Calculations on the appearance of Br⁺ from gaseous FeBr(CO)$_{4}$ under electron impact (co-products: Fe(CO)$_{4}$ + 2 e⁻) with B2GP-PLYP-D3(BJ)//ωB97X-D3(BJ) (remark: not checked against measurements; a ground state's spin is unsure; spin-contaminated) yield a thermochemical threshold energy at 0 K of 14.42 eV.
With r²SCAN-D4//ωB97X-D3(BJ), we obtain for the reaction MgCl(OH)(g) + e⁻ → MgCl⁺(g) + OH⁻(g) + e⁻ (remark: not checked against measurements) a thermochemical threshold energy at 0 K of 10.62 eV.
With ωB97M-V//ωB97X-D3(BJ), we obtain for the gas-phase ion-pair formation e⁻ + GaMe2(NCO) → GaMe2⁺ + NCO⁻ + e⁻ (remark: not checked against measurements) a thermochemical threshold energy at 0 K of 7.07 eV.
With PBE0-D3(BJ)//ωB97X-D3(BJ), we obtain for GeO⁻ formation by electron attachment to gas-phase GeOF with loss of a neutral fluorine atom (remark: not checked against measurements) a thermochemical threshold energy at 0 K of 2.34 eV.
Calculations on the gas-phase ion-pair formation e⁻ + Ir(MeCp)(CO) → Ir(MeCp)⁻ + CO⁺ + e⁻ with B2GP-PLYP-D3(BJ)//ωB97X-D3(BJ) (remark: not checked against measurements; a ground state's spin is unsure) yield a thermochemical threshold energy at 0 K of 16.07 eV.
With PBE0-D3(BJ)//ωB97X-D3(BJ), we obtain for IrF$_{2}$⁻ formation by electron attachment to gas-phase IrOF$_{2}$ with loss of a neutral oxygen atom (remark: not checked against measurements) a thermochemical threshold energy at 0 K of 1.56 eV.
With r²SCAN-D4//ωB97X-D3(BJ), we obtain for the gas-phase dissociative electron attachment e⁻ + Ru(CO)(CNMe) → Ru(CNMe)⁻ + CO (CNMe: methyl isocyanide) (remark: not checked against measurements; a ground state's spin is unsure) a thermochemical threshold energy at 0 K of 1.29 eV.
Calculations on the appearance of F⁺ from gaseous SeO$_{2}$F$_{2}$ under electron impact (co-products: SeO$_{2}$F + 2 e⁻) with B2GP-PLYP-D3(BJ)//ωB97X-D3(BJ) (remark: not checked against measurements) yield a thermochemical threshold energy at 0 K of 20.68 eV.
Calculations on the gas-phase ion-pair formation e⁻ + Hf(NMe2) → Hf⁺ + NMe2⁻ + e⁻ with ωB97M-V//ωB97X-D3(BJ) (remark: not checked against measurements; spin-contaminated; an atom's spin-orbit lowering may be too small) yield a thermochemical threshold energy at 0 K of 9.86 eV.
With PBE0-D3(BJ)//ωB97X-D3(BJ), we obtain for Cl-atom loss on electron ionization of gaseous SiCl$_{3}$Br (products: SiCl$_{2}$Br⁺ + Cl + 2 e⁻) (remark: not checked against measurements) a thermochemical threshold energy at 0 K of 12.35 eV.
Calculations on the gas-phase dissociative electron attachment e⁻ + GeBr2 → GeBr⁻ + Br with PBE0-D3(BJ)//ωB97X-D3(BJ) (remark: not checked against measurements) yield a thermochemical threshold energy at 0 K of 2.06 eV.
With B2GP-PLYP-D3(BJ)//ωB97X-D3(BJ), we obtain for the gas-phase dissociative electron attachment e⁻ + BH3(NH3) → BH2(NH3) + H⁻ (remark: not checked against measurements) a thermochemical threshold energy at 0 K of 3.75 eV.